Calculated properties

With DFT-r2SCAN, we obtain for triclinic ordered PdSe0.25S0.75 (space group P-1) a mean distance from S to its 4 nearest neighbours of 2.351 Å.

With DFT-PBEsol, we obtain for Cu2SnS3 (space group Cc) a mean distance from S to its 4 nearest neighbours of 2.342 Å.

Calculations on SrAg2TeS (space group Cmcm) with DFT-HSE06 yield a mean distance from S to its 4 nearest neighbours of 2.677 Å.

Calculations on CdHg3Se2S2 (space group Cmm2) with DFT-r2SCAN yield a mean distance from S to its 4 nearest neighbours of 2.579 Å.